First-principles data

| crystal | space group | case | functional | result |
|---|---|---|---|---|
| Fe6BSi2 | P-62m | - | r2SCAN | elastic stiffness c13 147.3 GPa; elastic stiffness c33 266.7 GPa; elastic stiffness c44 138.2 GPa; max. atomic spin moment m_s 2.495 Bohr magnetons; ν_VRH 0.282; polycrystalline longitudinal sound velocity 7.041 km s⁻¹ |
| Al5GaN5As | P1 | +2.4% biaxial strain in the (001) plane, other dimensions held | HSE06 | nearest-neighbor distance averaged over all atoms 1.972 Å; minimum first-shell coordination distance d_min of N 1.924 Å; first-shell N bond distance (max.) 2.096 Å |
| La2Pt3ZnSn4 | P-4m2 | +1.5% biaxial strain in the (001) plane | PBEsol | D(E) averaged from about 0.2 eV below to about 0.2 eV above E_F 0.419 states/eV per atom; mean biaxial stress (tension positive) 1.310 GPa |
| XA-type Fe2CoSi | - | +3% biaxial strain in the (001) plane, other dimensions held | GAM | D(E) averaged from about 0.2 eV below to about 0.2 eV above E_F 0.768 states/eV per atom; average band velocity magnitude at E_F 3.440 10⁵ m/s; near-E_F spin polarization -48.41 %; max. atomic spin moment m_s 2.850 Bohr magnetons; energy relative to the unstrained structure 24.58 meV per atom; mean biaxial stress (tension positive) 11.88 GPa |
| Ti5Al2C3 MAX phase | - | +1% biaxial strain in the (11-20) plane | PBEsol | D(E) averaged from about 0.2 eV below to about 0.2 eV above E_F 0.338 states/eV per atom; energy relative to the unstrained structure 2.822 meV per atom; mean biaxial stress (tension positive) 3.475 GPa |
| LiCaCl3 | Cmc21 | +1.12% shear strain between [001] and [010] | LDA | theoretical smallest valence-to-conduction band gap at the same k-point 5.141 eV |
| Ti2PtNiSi2 | R3m | +2.4% uniaxial strain along [11-20], other dimensions held | LAK | theoretical electronic band gap 1.04 eV |
| RhCu2Al4 | Cmmm | - | PBEsol | lowest zone-centre optic mode frequency (negative when imaginary) 98.85 cm^-1 |
| Cs4Au2AsP | Amm2 | -1.6% uniaxial strain along [100] | HSE06 | a 6.721 Å; b-axis lattice constant 11.07 Å; unit cell dimension c 7.836 Å; ρ 5.874 g/cc; nearest-neighbor distance averaged over all atoms 3.058 Å; minimum first-shell coordination distance d_min of As 2.512 Å |
| BaCaIr3Rh | R-3m | - | PET-MAD-S 1.6 (machine-learned potential) | atomic volume 19.1 Å³ per atom |
| Ti2CrIr2NiAl2 | P-4m2 | - | LDA | magnetization M 0.11 μB per atom |
| Sb4Ta2O11 | P-1 | - | GW (G0W0 from r2SCAN) | theoretical electronic band gap 4.06 eV |
| PtSe2O8 | C2/m | on the lattice of PtS2O8 | RS-DDH | theoretical smallest valence-to-conduction band gap at the same k-point 4.269 eV |
| rhombohedral Ba2BiTaO6 | - | - | r2SCAN | CBM effective mass 0.51 mₑ |
| Cu3Au-type VPt3 | - | - | WC | theoretical electronic band gap 0.00 eV |
| Sr2ZnWO6 | Fm-3m | - | PBEsol | formation energy from the elements -2.51 eV per atom |
| In3Al2P3Sb2 | Imm2 | -1% uniaxial strain along [100] | r2SCAN | a 4.201 Å; b-axis lattice constant 4.244 Å; unit cell dimension c 30.06 Å; ρ 4.554 g/cc; nearest-neighbor distance averaged over all atoms 2.547 Å; minimum first-shell coordination distance d_min of Al 2.427 Å |
| Nb3TiSi2Sn2 | P-3m1 | P-3m1 order with 20% unlike pairs | r2SCAN | atomic volume 19.0 Å³ per atom |
| Pd6CoNi2Sn3 | C2/m | - | BLYP | magnetization M 0.11 μB per atom |
| Nb6Mo5Ni | Immm | - | SevenNet-0 (machine-learned potential) | atomic volume 16.7 Å³ per atom |
| Zr6O3N | R32 | R32 order with 0% unlike pairs | SevenNet-l3i5 (machine-learned potential) | configurational energy (R3 ordering taken as zero) 9.174 meV per atom |
| Zr2Re2STe7 | P3m1 | - | HSE06 | D(E) averaged from about 0.4 eV below to about 0.4 eV above E_F 0.385 states/eV per atom |
| GaBPAs | R3m | -1.2% biaxial strain in the (0001) plane | DD-RSH-CAM | theoretical smallest valence-to-conduction band gap at the same k-point 2.048 eV |
| LaCoAs | I4_1md | - | SevenNet-l3i5 (machine-learned potential) | incompressibility 91 GPa |